r2SCAN gives InPt2Y2 (P4/mbm, tetragonal) a phonon energy at which the cumulative resistivity at 77 K reaches 50% of its total of 8.4 meV.
PBEsol + spin-orbit coupling predicts that B19 MoIr (Pmma) has a phonon energy at which the cumulative resistivity at 77 K reaches 50% of its total of 20 meV.
r2SCAN gives TiCr2 (Fd-3m) a phonon energy at which the cumulative resistivity at 77 K reaches 50% of its total of 26 meV.
r2SCAN gives La3Ga4Cl (I4/mcm) a phonon energy at which the cumulative resistivity at 77 K reaches 50% of its total of 13 meV.
r2SCAN predicts that BZr2 (R-3m, rhombohedral) has a phonon energy at which the cumulative resistivity at 77 K reaches 50% of its total of 12 meV.
r2SCAN gives Ni3Sc2Si (P63/mmc, hexagonal) a phonon energy at which the cumulative resistivity at 77 K reaches 50% of its total of 20 meV.
PBEsol + spin-orbit coupling gives Sc4SbS2 (Cmcm) a phonon energy at which the cumulative resistivity at 77 K reaches 50% of its total of 9.8 meV.
r2SCAN predicts that LaMgSi2 (I41/amd, tetragonal) has a phonon energy at which the cumulative resistivity at 77 K reaches 50% of its total of 18 meV.
r2SCAN predicts that HoRuSi (Pnma) has a phonon energy at which the cumulative resistivity at 77 K reaches 50% of its total of 13 meV.
r2SCAN gives ScSnZn (P63/mmc, hexagonal) a phonon energy at which the cumulative resistivity at 77 K reaches 50% of its total of 12 meV.
PBEsol + spin-orbit coupling predicts that GeSb3Zr5 (P63/mcm, hexagonal) has a phonon energy at which the cumulative resistivity at 77 K reaches 50% of its total of 15 meV.
r2SCAN gives tantalum diboride (I41/amd, tetragonal) a phonon energy at which the cumulative resistivity at 77 K reaches 50% of its total of 17 meV.
PBEsol + spin-orbit coupling predicts that CHf2 (Fd-3m, cubic) has a phonon energy at which the cumulative resistivity at 77 K reaches 50% of its total of 16 meV.
r2SCAN predicts that Mo2V2W (R-3m, rhombohedral) has a phonon energy at which the cumulative resistivity at 77 K reaches 50% of its total of 21 meV.
PBEsol + spin-orbit coupling gives BiIn3Te2 (I4/mmm, tetragonal) a phonon energy at which the cumulative resistivity at 77 K reaches 50% of its total of 7.9 meV.
r2SCAN gives BNi4Y (P6/mmm, hexagonal) a phonon energy at which the cumulative resistivity at 77 K reaches 50% of its total of 15 meV.